| Crystal | Space group | Theory | Remark | Energy relative to the composition-weighted average of GeO2 and TiO2 in their P3121 forms [meV atom⁻¹] |
|---|---|---|---|---|
| TiGe2O6 | C2 | LAK | doubtful: it includes the strain energy of another functional's geometry | -1.998 |